{"formula": "C12H9Br2NO2S", "sg": "P-1", "xc": "r²SCAN+rVV10", "EFG Vzz (N) [×10²¹ V/m²]": -9.63, "nitrogen electric field gradient (EFG) asymmetry parameter": 0.33, "N quadrupolar coupling magnitude [MHz]": 4.76, "highest N NQR frequency [MHz]": 3.96, "EFG Vzz (S) [×10²¹ V/m²]": 5.25, "sulfur electric field gradient (EFG) asymmetry parameter": 0.19}
{"formula": "monoclinic RbK3As2O5", "sg": "Cm", "xc": "r²SCAN", "EFG Vzz (Rb) [×10²¹ V/m²]": 7.99, "rubidium electric field gradient (EFG) asymmetry parameter": 0.06, "Rb quadrupolar coupling magnitude [MHz]": 25.8, "highest Rb NQR frequency [MHz]": 12.9}
{"formula": "tetragonal CaNi2Ga2", "sg": "P4/nmm", "xc": "r²SCAN", "EFG Vzz (Ca) [×10²¹ V/m²]": 0.60, "calcium electric field gradient (EFG) asymmetry parameter": 0.00, "Ca quadrupolar coupling magnitude [MHz]": 0.592, "highest Ca NQR frequency [MHz]": 0.127}
{"formula": "monoclinic Yb(O2)F2", "sg": "C2/m", "xc": "r²SCAN+rVV10", "EFG Vzz (O) [×10²¹ V/m²]": 20.7, "oxygen electric field gradient (EFG) asymmetry parameter": 0.81, "O quadrupolar coupling magnitude [MHz]": 12.8, "highest O NQR frequency [MHz]": 3.49, "EFG Vzz (F) [×10²¹ V/m²]": -3.29, "fluorine electric field gradient (EFG) asymmetry parameter": 0.04}
{"formula": "CaCuPuS3", "sg": "Cmcm", "xc": "r²SCAN", "EFG Vzz (Ca) [×10²¹ V/m²]": -1.72, "calcium electric field gradient (EFG) asymmetry parameter": 0.62, "Ca quadrupolar coupling magnitude [MHz]": 1.70, "highest Ca NQR frequency [MHz]": 0.349, "EFG Vzz (Cu) [×10²¹ V/m²]": 1.03, "copper electric field gradient (EFG) asymmetry parameter": 0.91}
{"formula": "orthorhombic Mg2Pd5Bi", "sg": "Pbam", "xc": "r²SCAN", "EFG Vzz (Mg) [×10²¹ V/m²]": 0.59, "magnesium electric field gradient (EFG) asymmetry parameter": 0.90, "Mg quadrupolar coupling magnitude [MHz]": 2.83, "highest Mg NQR frequency [MHz]": 0.760, "EFG Vzz (Bi) [×10²¹ V/m²]": 9.88, "bismuth electric field gradient (EFG) asymmetry parameter": 0.32}
{"formula": "monoclinic C10H12CoN2O8S2", "sg": "C2/c", "xc": "r²SCAN+rVV10", "EFG Vzz (N) [×10²¹ V/m²]": -7.19, "nitrogen electric field gradient (EFG) asymmetry parameter": 0.12, "N quadrupolar coupling magnitude [MHz]": 3.55, "highest N NQR frequency [MHz]": 2.77, "EFG Vzz (Co) [×10²¹ V/m²]": -12.4, "cobalt electric field gradient (EFG) asymmetry parameter": 0.85}
{"formula": "tetragonal Ba2PtGaAl2", "sg": "P4mm", "xc": "r²SCAN", "EFG Vzz (Ga) [×10²¹ V/m²]": 1.62, "gallium electric field gradient (EFG) asymmetry parameter": 0.00, "Ga quadrupolar coupling magnitude [MHz]": 6.69, "highest Ga NQR frequency [MHz]": 3.34, "EFG Vzz (Al) [×10²¹ V/m²]": 1.79, "aluminum electric field gradient (EFG) asymmetry parameter": 0.11}
{"formula": "KSrCrCl6", "sg": "P-31c", "xc": "r²SCAN+U+rVV10", "EFG Vzz (Cl) [×10²¹ V/m²]": 11.5, "chlorine electric field gradient (EFG) asymmetry parameter": 0.33, "Cl quadrupolar coupling magnitude [MHz]": 22.7, "highest Cl NQR frequency [MHz]": 11.6}
{"formula": "monoclinic Ni3Cu2Zn2", "sg": "C2/m", "xc": "r²SCAN", "EFG Vzz (Cu) [×10²¹ V/m²]": -1.57, "copper electric field gradient (EFG) asymmetry parameter": 0.44, "Cu quadrupolar coupling magnitude [MHz]": 8.34, "highest Cu NQR frequency [MHz]": 4.30, "EFG Vzz (Zn) [×10²¹ V/m²]": 1.52, "zinc electric field gradient (EFG) asymmetry parameter": 0.03}
{"formula": "CaSnGeCl6", "sg": "P42nm", "xc": "r²SCAN+rVV10", "EFG Vzz (Ca) [×10²¹ V/m²]": 0.91, "calcium electric field gradient (EFG) asymmetry parameter": 0.19, "Ca quadrupolar coupling magnitude [MHz]": 0.897, "highest Ca NQR frequency [MHz]": 0.192, "EFG Vzz (Sn) [×10²¹ V/m²]": -2.36, "tin electric field gradient (EFG) asymmetry parameter": 0.33}
{"formula": "rhombohedral Sc3TiNb3N8", "sg": "R-3m", "xc": "r²SCAN", "EFG Vzz (Sc) [×10²¹ V/m²]": 1.09, "scandium electric field gradient (EFG) asymmetry parameter": 0.55, "Sc quadrupolar coupling magnitude [MHz]": 5.77, "highest Sc NQR frequency [MHz]": 1.20, "EFG Vzz (Ti) [×10²¹ V/m²]": -1.33, "titanium electric field gradient (EFG) asymmetry parameter": 0.00}